Computed values

Compound	Symmetry	Case	Functional	a_iso(¹¹B) [MHz]	¹¹B anisotropic hyperfine constant b (A∥ = a + 2b) [MHz]	CQ(¹¹B) [MHz]	Spin density integrated over the atom's Voronoi cell [electrons]
h-BN	P63/mmc	B on N's site next to Mg on B's site, at the measured lattice, charge +2, spin 1/2, about Cs symmetry, nucleus: B with 2 N at 1.42 to 1.48 Å, 2.9 Å from the atom with the most spin, mean of 2 alike	PBEsol on HSE06 geometries	3.17	4.98	2.73	0.090